First-principles data

* HfNbO9Pb3Zr (No. 156), in the Pb3HfZrTiO9 lattice: DFT (PBEsol) average nearest-neighbour interatomic distance 2.119 angstrom, mean Nb-site bond distance (CN = 6) 1.997 angstrom
* NiO (P42/mmc), +2% uniaxial strain along [100], other dimensions held: DFT (PBEsol) average nearest-neighbour interatomic distance 1.871 angstrom, minimum distance from Ni to its nearest neighbors 1.868 angstrom, longest Ni–X distance (X = first-shell neighbor) 1.880 angstrom
* Cl2Fe, nanosheet: DFT (PBEsol) average nearest-neighbour interatomic distance 2.429 angstrom, separation of the outermost nuclei along the surface normal 2.809 angstrom, lattice parameter along the a axis 3.433 angstrom, mean Fe-site bond distance (CN = 6) 2.429 angstrom
* LaNaS2 (No. 166), in the NaLuS2 lattice: DFT (PBEsol) average nearest-neighbour interatomic distance 2.762 angstrom, mean La-site bond distance (CN = 6) 2.779 angstrom
* Al2NV3 (No. 213), in the V3Ga2N lattice: DFT (PBEsol) average nearest-neighbour interatomic distance 2.166 angstrom, mean Al-site bond distance (CN = 12) 2.651 angstrom
* AlGa3InN5 (No. 8), ε = +3% along [100], all other strain components zero: DFT (PBE) average nearest-neighbour interatomic distance 1.979 angstrom, minimum distance from N to its nearest neighbors 1.918 angstrom, longest N–X distance (X = first-shell neighbor) 2.208 angstrom
* CdPb3S6Sn2 (No. 65), (100) biaxial strain, ε_∥ = +1.5%, ε_⊥ = 0: DFT (r2SCAN) average nearest-neighbour interatomic distance 2.820 angstrom, minimum distance from Pb to its nearest neighbors 2.868 angstrom, longest Pb–X distance (X = first-shell neighbor) 3.333 angstrom
* Ti4CN3 (Cmmm), +2% biaxial strain in the (001) plane, other dimensions held: DFT (r2SCAN) average nearest-neighbour interatomic distance 2.146 angstrom, minimum distance from Ti to its nearest neighbors 2.139 angstrom, longest Ti–X distance (X = first-shell neighbor) 2.209 angstrom
* Cr4GeS8 (F-43m), on the lattice of V4GeS8: DFT (PBE) average nearest-neighbour interatomic distance 2.307 angstrom, mean Cr-site bond distance (CN = 9) 2.647 angstrom
* Hf2MoS8Sn, nanosheet: DFT (PBEsol) average nearest-neighbour interatomic distance 2.481 angstrom, separation of the outermost nuclei along the surface normal 3.135 angstrom, lattice parameter along the a axis 3.486 angstrom, lattice constant b 12.26 angstrom, mean Mo-site bond distance (CN = 6) 2.447 angstrom
* Ge3W5 (No. 193), (0001) biaxial strain, ε_∥ = +2.25%, ε_⊥ = 0: DFT (PBEsol) average nearest-neighbour interatomic distance 2.585 angstrom, minimum distance from W to its nearest neighbors 2.572 angstrom, longest W–X distance (X = first-shell neighbor) 3.281 angstrom
* ordered Hf0.2Ti0.8N (No. 87), (100) biaxial strain, ε_∥ = -4.5%, ε_⊥ = 0: DFT (r2SCAN) average nearest-neighbour interatomic distance 2.038 angstrom, minimum distance from N to its nearest neighbors 2.017 angstrom, longest N–X distance (X = first-shell neighbor) 2.171 angstrom
* HfNi2Si2 (No. 139), ε = +2% along [001], all other strain components zero: DFT (PBEsol) average nearest-neighbour interatomic distance 2.381 angstrom, minimum distance from Ni to its nearest neighbors 2.259 angstrom, longest Ni–X distance (X = first-shell neighbor) 2.259 angstrom
* Sb2Se2Te, nanosheet, biaxial in-plane strain ε = -1.5%: DFT (r2SCAN) average nearest-neighbour interatomic distance 2.865 angstrom, separation of the outermost nuclei along the surface normal 7.241 angstrom, minimum distance from Se to its nearest neighbors 2.796 angstrom, longest Se–X distance (X = first-shell neighbor) 2.796 angstrom
* HfSe6TiZr, nanosheet, biaxial in-plane strain ε = -1.2%: DFT (PBE) average nearest-neighbour interatomic distance 2.619 angstrom, separation of the outermost nuclei along the surface normal 3.260 angstrom, minimum distance from Hf to its nearest neighbors 2.648 angstrom, longest Hf–X distance (X = first-shell neighbor) 2.690 angstrom
* PtTe (No. 166), (0001) biaxial strain, ε_∥ = +2%, ε_⊥ = 0: PBE+D3(BJ) average nearest-neighbour interatomic distance 2.628 angstrom, minimum distance from Te to its nearest neighbors 2.628 angstrom, longest Te–X distance (X = first-shell neighbor) 2.628 angstrom